DFT results

Calculations on AsN₃Nb₂Ta₂ (Pmm2) (+1.6% biaxial strain in the (001) plane) with MACE-MPA-0 (machine-learned potential) (remark: doubtful: it relaxed to a cell whose proportions differ from the given one's by over 8%) yield a strain energy Es of 7.260 meV per atom and a direction-averaged in-plane stress σip (positive for tension) of 5.587 GPa.

Calculations on BaF₅Y (P4/mmm) (-0.75% biaxial strain in the (001) plane) with SevenNet-l3i5 (machine-learned potential) yield a strain energy Es of 0.983 meV per atom and a direction-averaged in-plane stress σip (positive for tension) of -1.443 GPa.

With r²SCAN, we obtain for MgZnTe2 (P-4m2) (+2.4% uniaxial strain along [001], other dimensions held) a strain energy Es of 3.227 meV per atom and a uniaxial stress σ (positive in tension) of 1.443 GPa.

Calculations on InNTi₃ (Pm3̄m) (-1% biaxial strain in the (001) plane) with vdW-DF3-opt1 yield a strain energy Es of -0.151 meV per atom and a direction-averaged in-plane stress σip (positive for tension) of -0.489 GPa.

Calculations on Al2Te5 (Cmc21) (+2% biaxial strain in the (001) plane) with rVV10 yield a strain energy Es of 4.150 meV per atom and a direction-averaged in-plane stress σip (positive for tension) of 0.948 GPa.

With r²SCAN, we obtain for zincblende magnesium selenide (+2.4% biaxial strain in the (111) plane, other dimensions held) a strain energy Es of 10.53 meV per atom and a direction-averaged in-plane stress σip (positive for tension) of 2.592 GPa.

Calculations on wurtzite beryllia (P6₃mc) (-0.75% uniaxial strain along [0001]) with WC yield a strain energy Es of 0.602 meV per atom and a uniaxial stress σ (positive in tension) of -3.330 GPa.

Calculations on hexagonal delafossite CuO₂Y (+0.8% uniaxial strain along [0001]) with r²SCAN yield a strain energy Es of 0.676 meV per atom and a uniaxial stress σ (positive in tension) of 1.774 GPa.